Calculated properties

GGA-PBEsol run on YI₃ (yttrium triiodide), neutral V_Y center in a sheet, 32-atom cell (remark: doubtful) finished: M_tot per cell = 0.397 Bohr magnetons, maximum local spin moment = 0.083 Bohr magnetons
r²SCAN run on monoclinic Al6 Ti1 in C2/m, neutral V_Al center (next to 12 Al), 56-atom cell finished: density of states within about 0.4 eV of the Fermi energy = 0.587 states/eV per atom